fcc Ir symmetric tilt Σ5 (210)/[001] GB with Mo solute (one segregated atom for every 0.83 nm² of boundary) was studied in RPBE (remark: the same calculation in r2SCAN missed its lab check), where its lowest segregation energy, referenced to a substitutional site in bulk Ir (negative values favour segregation) equals -0.08 eV.